DFT results

Within r²SCAN + transition-state theory with a kT/h prefactor, a regular Si-O bond near the interface of amorphous SiO2 on amorphous InGaZnO4 (model 2) (2.1 Å into the amorphous SiO2 from interface 1, total charge 0, reaction: Si-O + H2O → Si-OH + H-O) (remark: one path at one site in one model; may include a change elsewhere in the stack; not checked against measurements) is found to have a base-10 logarithm of the zero-point-corrected forward rate in s⁻¹ at 125 °C of -8.0, a base-10 logarithm of the zero-point-corrected forward rate in s⁻¹ at 400 °C of 0.8, a decadic logarithm of the ZPVE-corrected rate constant of the reverse reaction in s⁻¹ at 125 °C of -1.2 and a decadic logarithm of the ZPVE-corrected rate constant of the reverse reaction in s⁻¹ at 400 °C of 4.8.
Within DD-PBE0 on HSE06 geometries, F on O's site next to a vacancy of Zn in wurtzite ZnO in P63mc (charge 0, spin 1/2, about C1 symmetry, nucleus: Zn with 4 O at 1.94 to 2.00 Å, 2.0 Å from the atom with the most spin, the lower in isotropic coupling's size of 2 such) is found to have a quadrupole coupling constant of ⁶⁷Zn of 17.0 MHz and a site spin magnetisation (Voronoi-cell integration) of 0.005 electrons.
BN in F-43m, cubic (tensile loading in the [100] direction, uniaxial stress state) was studied in r2SCAN, where its [010] lateral strain at a longitudinal tensile strain of 15% equals -1.3 %, its [010] lateral strain at a longitudinal tensile strain of 17.5% equals -1.3 %, its [010] lateral strain at a longitudinal tensile strain of 20% equals -1.3 %, its [010] lateral strain at a longitudinal tensile strain of 22.5% equals -1.1 % and its [010] lateral strain at a longitudinal tensile strain of 25% equals -0.9 %.
BuPO3H2 adsorbed on W(110), with half a layer of O in threefold hollows (2×1) (molecular adsorption, coverage 0.59 nm⁻²) was studied in r²SCAN+rVV10, where its closest bonding distance of adsorbate O to surface W equals 2.18 Å, its shortest hydrogen bond (O-H···O), adsorbate H to acceptor equals 1.75 Å, its largest change in d(P–O) from the free to the adsorbed molecule equals 0.072 Å, its largest change in d(O–H) from the free to the adsorbed molecule equals 0.035 Å and its largest change in d(P–C) from the free to the adsorbed molecule equals -0.015 Å.
Within LAK on r²SCAN geometries, InGaZnO4 (R3m) with H on 1.56% of the O sites (7.7×10²⁰ cm⁻³) (crystal with Ga and Zn in separate layers, periodic array of neutral dopants, site beside 1 Ga and 3 Zn, at the undoped r2SCAN lattice, no spin-orbit coupling) (remark: the same calculation in HSE06 missed its lab check) is found to have a computed electron-induced band gap change in the pristine host (jellium model, equal carrier density) of 0.010 eV, an upward shift of the absorption onset energy (pristine host, same electron density, uniform neutralising background) of 0.990 eV, a Drude effective mass of the pure host with as many conduction electrons on a homogeneous positive background of 0.393 m_0 and a Drude plasma frequency of the pristine host with the same electron concentration and a uniform compensating background of 1.64 eV.
An In atom (bonded to 6 O; 2.78 Å from the defect) at interstitial H (charge +1; as a hydroxyl; nearest metals In at 2.8 Å, In at 2.8 Å, Ga at 2.8 Å, In at 2.9 Å and Ga at 2.9 Å) in a-InGaZnO4 at a low density of 4.75 g/cm³ was studied in HSE06 on r²SCAN geometries (remark: such values missed their lab check, which had only other elements; a learned potential made the glass), where its C_Q(¹¹⁵In) equals 231 MHz.
A Nb dopant on a C site in 4H-SiC (Wyckoff 2a site, 4-fold coordinated by Si, mean neighbour distance 1.89 Å) was studied in HSE06 (remark: less sure for a partly filled d or f shell; the host's gap may be too narrow), where its charge-state transition level (2+/+) referenced to the VBM equals 1.32 eV and its charge-state transition level (2+/+) under the CBM equals 1.82 eV.
One CH4 molecule in amorphous SiBCN with 8 at.% H (Si28B24N54C8H10 model) (lowest-energy interstitial site of one cell, centre 2.84 Å from the nearest pristine host atom, shortest nonbonded contact H···H 2.43 Å) was studied in rev-vdW-DF2 on r²SCAN+rVV10 geometries (remark: not checked against measurements; the glass is a bond-switching model; for the intact gas, which may also react with the glass), where its insertion energy (from the gas phase, negative when bound) equals -0.40 eV.
Within r²SCAN+rVV10, an orthorhombic (Pca2_1) ZrO2(001) ferroelectric capacitor with Mo(110) electrodes at zero bias (4 cation planes thick, bcc Mo strained to fit the film, abrupt single-domain model, polarization counted from cubic fluorite, polarity named as it started, planes counted from the interface that the polarization points away from) (remark: not checked against measurements; the film didn't stay uniform, so its phase and any polarization are only the starting ones) is found to have an out-of-plane component of the cation–anion relative polar displacement for cation layer 2 of 0.24 Å and an out-of-plane component of the cation–anion relative polar displacement for cation layer 3 of 0.23 Å.
the reaction Ti(N(CH3)2)(NH2)(Cp)* → Ti(N(CH3)2)Cp(NH)* + H* on N/Ti-terminated TiN(100) was studied in rev-vdW-DF2, where its r(N···H) of the scissile bond in the transition structure equals 1.38 Å, its magnitude of the imaginary vibrational wavenumber at the saddle point, slab kept rigid equals 1418 cm⁻¹, its transition-state net Bader charge of the adsorbate equals -0.07 e and its ΔZPE‡ (forward) equals -0.15 eV.
Within r2SCAN, Cl substituting for Al at the metastable form of the coincidence interface of NiAl(110) with N-terminated wurtzite AlN(000-1) (substituting for Al 1.7 Å from the interface plane, one solute atom per 0.93 nm², matched at 8:11 surface cells, rotated by 12.4°, AlN strained by 3.7% and -2.7%) (remark: not checked against measurements; an idealized interface, with no sites tried inside the AlN; the clean interface may be only metastable; the solute relaxes over 1 Å off that site) is found to have a ΔE_seg from a substitutional site in bulk NiAl (negative = attractive) of -2.06 eV.
A surface Si atom (bonded to 4 Ni and Si, and to O of the adsorbate; 0.1 Å above the adsorbate-free surface's top heavy atom; one of 2 alike) beside reacted acetic acid (split into C2H3O (on Ni and Si) and OH (on Si)) on bare, unpassivated NiSi(010) (space group No. 62, Pnma setting, b shortest) (θ = 0.89 nm⁻²) was studied in r²SCAN on r²SCAN+rVV10 geometries (remark: the thin slab distorts; the surface is metastable, as it has a lower form; other products may be lower), where its Bader effective charge of silicon in the ground state equals 1.21 e, its final-state Bader charge of Si, including the core-hole charge equals 0.52 e and its full span of initial-state Si 2p3/2 XPS shifts within the set of like atoms (highest − lowest) equals 0.07 eV.
SiH2I* → SiH2* + I* on Mo(111) was studied in harmonic transition-state theory on optB88-vdW//rev-vdW-DF2 (remark: the same calculation in rev-vdW-DF2 missed its lab check on barriers; no saddle, as the path falls straight to the products; a reactant or product has no intact minimum), where its log10 of the reverse rate constant in s⁻¹ at 300 °C, per site at unit coverages equals 0.8.
Within a mean-field microkinetic model on r²SCAN+rVV10//rev-vdW-DF2 (worse than guessing on published processes), thermal ALD of Al3Ti on Al-terminated Al3Ti(110) from Ti(N(CH3)2)4, then AlH3(N(CH3)3) (doses: 10 Pa for 2 s then 100 Pa for 10 s, with 5 s purges) (remark: this model missed its lab check; the model has no sink for the precursor's carbon, so any that stays limits growth; some by-products' volatility is assumed; saturation is unsure, as dense layers rebuild the surface; the cycles deposit an excess of the co-reactant's metal, with solid AlN favoured; the co-reactant alone keeps depositing its own metal) is found to have a net areal density of Al atoms added per cycle at 100 °C of 8700 atoms/nm², a net areal density of Ti atoms added per cycle at 100 °C of 0.00 atoms/nm², a net areal density of Al atoms added per cycle at 400 °C of 74 atoms/nm² and a net areal density of Ti atoms added per cycle at 400 °C of 0.020 atoms/nm².
Within r2SCAN, a Nb dopant on a Hf site in baddeleyite-type HfO2 (net magnetization 1 μB (q = 0), 2 μB (q = -1)) (remark: such barriers missed their lab check, and real ones can be far lower) is found to have a Marcus barrier height for electron trapping at the defect with charge 0 of 0.00 eV.
Within r²SCAN ΔSCF on r²SCAN+rVV10 geometries, a C atom (bonded to 2 C and N) of intact adsorbed aniline on pristine α-Al2O3(0001) (θ = 0.73 nm⁻²) (remark: not checked against measurements) is found to have a C 1s core-electron binding energy shift (ΔCEBE) relative to C bonded to N and 2 C in an isolated aniline molecule of 0.62 eV, an initial-state part of the C 1s shift (relative to C bonded to N and 2 C in gaseous aniline) of 1.74 eV and a final-state (screening) part of the C 1s shift (relative to C bonded to N and 2 C in gaseous aniline) of -1.12 eV.
Within r²SCAN+rVV10, polar orthorhombic (Pca21) ZrO2 with Ti on 6.25% of the cation sites ((111) film at -1% biaxial strain, one quasi-random Zr30Ti2O64 cell, lowest unconstrained path found for polarization reversal in 32 formula units) (remark: not checked against measurements) is found to have a polarization switching barrier of 28.2 meV per formula unit.
An N atom (bonded to 2 C and Si, and to Si of the surface) of intact adsorbed SiMe2(NMe2)2 on dried a-SiO2 with strained, exposed Si atoms and 1.4 free OH groups per nm² (θ = 0.69 nm⁻²) was studied in r²SCAN+rVV10 (remark: one small patch, and a learned potential made the glass; the surface is metastable, as it has a lower form), where its length of the shortest nitrogen–carbon bond equals 1.50 Å, its longest N–C bond equals 1.51 Å, its length of the N–Si bond equals 1.87 Å, its N–Si bond length to the surface equals 1.95 Å and its perpendicular height above the outermost heavy atom of the adsorbate-free substrate equals 0.4 Å.
Within r2SCAN, an O atom (neighbours Ga at 1.81 Å (which has 3 O), Zn at 1.97 Å (4 O), In at 2.10 Å (6 O); 3.04 Å from the defect) at an O vacancy (charge +1; the missing O was bonded to 1 In, 1 Ga and 1 Zn; nearest metals Ga at 1.8 Å, Zn at 1.9 Å, In at 2.4 Å, Zn at 3.3 Å and Zn at 3.4 Å) in amorphous phase of In-Ga-Zn-O with 2:1:2 cation stoichiometry (remark: a learned potential made the glass; this form is never the stable one in HSE06) is found to have a s-projected atomic spin population (PAW sphere) of 0.004 electrons and a p-electron spin moment of the atom within its PAW sphere of 0.049 electrons.
Within LDA, HfO2 (Pca2₁) doped with Te at 3.12% of the cation sublattice (stress-free, one Hf31TeO64 SQS, monodomain, 1 = long axis, 3 = polarization direction with fluorite as the nonpolar reference) (remark: not checked against measurements) is found to have an elastic constant C11 of 422 GPa, an elastic constant C22 of 410 GPa, an elastic constant C33 of 395 GPa, an elastic constant C23 of 139 GPa, an elastic constant C13 of 135 GPa and an elastic constant C12 of 172 GPa.
Within ωB97M-V/SMD//B3LYP-D4, the Si-N bond-breaking reaction in wet etching of silicon nitride by aqueous HF plus H3O⁺ (cluster model Si(NH2)3-NHSi(NH2)3) (3 additional explicit water molecules, 1 M preassociated etchant, associative pathway) (remark: this method missed its lab check) is found to have a Gibbs energy of the seventh transition state relative to the separated reactants (H transfer, 25 °C) of -118.6 kJ/mol, a Gibbs free energy of intermediate 7 (adduct) relative to the separated reactants at 25 °C of -133.2 kJ mol⁻¹, a Gibbs energy of the eighth transition state relative to the separated reactants (Si-N breaks, 25 °C) of -114.8 kJ/mol and a relative Gibbs energy of the post-reaction complex (25 °C, separated reactants as zero) of -166.8 kJ mol⁻¹.
gas-phase negative ion formation via e⁻ + GeF(NH2) → Ge(NH2)⁻ + F was studied in ωB97M-V//ωB97X-D3(BJ) (remark: not checked against measurements), where its minimum energy thermochemically required for the reaction at 0 K equals 5.36 eV.
Within ωB97M-V//ωB97X-D3(BJ), the gas-phase dissociative ionization e⁻ + ZrCl2(OiPr) → ZrCl(OiPr)⁺ + Cl + 2 e⁻ (remark: not checked against measurements) is found to have a minimum energy thermochemically required for the reaction at 0 K of 11.69 eV.
Within RPBE//rev-vdW-DF2, the reaction Ru(C6H6)(tmm)(g) + 2 (CH3)3CNH2(g) → Ru(s) + 8 C2H4(g) + 2 HCN(g) (tmm: trimethylenemethane) (remark: this method missed its lab check, putting depositions too far uphill) is found to have a ZPE-uncorrected reaction energy (electronic energies only) of 5.76 eV, a Gibbs free energy of reaction at 200 °C and 1 bar partial pressure of each gas of -0.57 eV, a Gibbs free energy of reaction at 300 °C and 1 bar partial pressure of each gas of -1.74 eV and a Gibbs free energy of reaction at 400 °C and 1 bar partial pressure of each gas of -2.90 eV.